Simulation summary

tetragonal Sr2Mn2OTe2F2 [I4/mmm], -1% [110] uniaxial strain | r²SCAN | magnetic moment per atom 0.00 μ_B/atom
TiTaMnNi [F-43m], on the lattice of TiTaMnIr | TPSS | magnetic moment per atom 0.00 μ_B/atom
hexagonal CaRu3SnGe [P-6m2] | HSE | magnetic moment per atom 0.33 μ_B/atom
tetragonal NaMnSb [P4/nmm], -1% [100] uniaxial strain | HSE | magnetic moment per atom 0.00 μ_B/atom